| formula | case | theory | remark | σ_ion (total, electron impact, 10 eV) [Å²] | σ_ion (total, electron impact, 12 eV) [Å²] | σ_ion (total, electron impact, 15 eV) [Å²] | σ_ion (total, electron impact, 20 eV) [Å²] | σ_ion (total, electron impact, 30 eV) [Å²] | σ_ion (total, electron impact, 50 eV) [Å²] |
|---|---|---|---|---|---|---|---|---|---|
| gaseous SCl3 | name: sulfur trichloride | binary-encounter-Bethe (BEB) theory on G0W0 levels//ωB97X-D3(BJ) | not checked against measurements | 0.0268 | 0.342 | 2.16 | 5.59 | 10.1 | 13.6 |
| gaseous AlMe(NH2)2 | name: diamido(methyl)aluminium | binary-encounter-Bethe (BEB) theory on G0W0 levels//ωB97X-D3(BJ) | not checked against measurements | 0.0743 | 0.709 | 2.02 | 4.80 | 8.58 | 11.5 |